DFT results

Task: estimate the r2SCAN meta-GGA result for Ba3PdCrO6 (C2/c).
Answer: magnetization M 0.00 Bohr magnetons per atom

Task: estimate the PET-MAD-S 1.6+D3(BJ) (machine-learned potential) result for Cd3S2Se (P3m1) (-3% biaxial (0001) strain at constant perpendicular cell length).
Answer: ΔE vs. the undeformed cell 19.76 meV per atom and mean biaxial stress (tension positive) -4.320 GPa

Task: estimate the WC result for Si4GeC3 (P-43m).
Answer: formation enthalpy 0.20 eV/atom

Task: estimate the DFT (PBE) result for NbMoAl10 (P312).
Answer: formation enthalpy -0.23 eV/atom

Task: estimate the DFT (PBEsol) result for InAlBN3 (Cm).
Answer: computed direct gap E_g,dir 1.741 eV

Q: What does HSE03 give for LiBaLuTeO6 (F-43m) (fixed LiBaPrTeO6 cell)?
A: The computed direct gap E_g,dir is 3.998 eV.

Task: estimate the PBE+U result for EuRh3Ge2 (Imma).
Answer: atomic volume 17.8 Å³ per atom

Q: What does DFT (PBE) give for In2WO6 (P4_2/mnm) ((001)-plane biaxial strain: -2%)?
A: The atomic volume is 12.4 Å³ per atom.

Task: estimate the r2SCAN meta-GGA result for alpha-Ga2O3 (R-3c) (+2% uniaxial strain along [0001]).
Answer: computed direct gap E_g,dir 3.569 eV
When unstrained Ga2O3 (α (corundum), R-3c) is measured, the smallest direct gap is 5.3 eV.

Task: estimate the DFT (PBEsol) result for glaserite-type Na2BaMgP2O8 (P-3m1).
Answer: softest optical mode frequency at q = 0 (negative if unstable) -107.6 cm⁻¹, direction-averaged optical dielectric constant 2.840, mean long-wavelength refractive index 1.685 and linear birefringence (e-ray index minus o-ray index) -0.008

Q: What does DFT (PBEsol) give for Cu2AlGaO4 (P-31m)?
A: The E − E(P-3m1 ordering) is -2.907 meV per atom.

Task: estimate the DFT (PBEsol) result for an ultrathin sheet of TaWS4 (+4.5% in-plane biaxial strain).
Answer: density of states within about 0.2 eV of the Fermi energy 0.356 states/eV per atom, ΔE vs. the undeformed cell 61.16 meV per atom and mean normal membrane stress (tension positive) 6.563 N/m

Task: estimate the DFT (PBE) result for MgCo6Ge6 (P6/mmm).
Answer: density of states within about 0.4 eV of the Fermi energy 0.597 states/eV per atom

Q: What does DFT (PBE) give for Ti2NBr (P-6m2) (+2% biaxial strain in the (0001) plane, other dimensions held)?
A: The density of states within about 0.2 eV of the Fermi energy is 0.726 states/eV per atom, the ⟨v_F⟩ is 2.726 10⁵ m/s, the ΔE vs. the undeformed cell is 11.44 meV per atom and the mean biaxial stress (tension positive) is 6.285 GPa.

Q: What does AM05 give for Mo4AlS8 (F-43m) (at 1.5 GPa)?
A: The density of states within about 0.4 eV of the Fermi energy is 0.522 states/eV per atom.

Q: What does DFT (PBE) give for W7Nb (P-4m2) (remark: doubtful)?
A: The density of states within about 0.2 eV of the Fermi energy is 0.443 states/eV per atom.